| formula | symmetry | case | method | surface energy [J/m2] |
|---|---|---|---|---|
| RbV4O10 | C2/m | (001) surface | r2SCAN | 0.23 |
| W₆PoSe₅S₆ | C2/m | (001) face | r2SCAN+D4 | 0.16 |